monoclinic Zn₂Ge₂AsP₃ (space group C2); r²SCAN; ε_static (point-charge screening): 12.8
monoclinic LiCa₂YMg₂S₆ (space group C2/m); r²SCAN+rVV10; ε_static (point-charge screening): 14.2
BaAl2As2 (space group P21/c); r²SCAN+rVV10; ε_static (point-charge screening): 17.1
NaYMg2S4 (space group P2/c); r²SCAN; ε_static (point-charge screening): 17.9
orthorhombic ZnSiAs₂ (space group C222); r²SCAN; ε_static (point-charge screening): 12.7
tetragonal ordered Sn₀.₀₂₅Ge₀.₆₂₅Si₀.₃₅ (space group P4̄); r²SCAN; ε_static (point-charge screening): 14.1
triclinic Cu₂ZnGeTe₂S₂ (space group P1); r²SCAN+rVV10; ε_static (point-charge screening): 13.9
ZnGa2SiAs4 (space group I-42m); r²SCAN+rVV10; ε_static (point-charge screening): 13.0
monoclinic CaLu₂ZrS₆ (space group C2/m); r²SCAN+rVV10; ε_static (point-charge screening): 14.7
cubic LiBiSe₂ (space group Fd3̄m); r²SCAN+rVV10; ε_static (point-charge screening): 82.9
SrLa2Cu2ZnTe3Se3 (space group Cm); r²SCAN+rVV10; ε_static (point-charge screening): 13.4
orthorhombic Mg₃SeS₂ (space group Immm); r²SCAN+rVV10; ε_static (point-charge screening): 15.1
orthorhombic SrSi₆N₈ (space group Imm2); r²SCAN; ε_static (point-charge screening): 12.8
rhombohedral AgAu₃Sc₄O₈ (space group R3̄m); GGA-PBEsol; ε_static (point-charge screening): 14.6
LuWN3 (space group C2/c); DFT-LDA; ε_static (point-charge screening): 15.1
chalcopyrite BeSiAs₂; r²SCAN; ε_static (point-charge screening): 10.6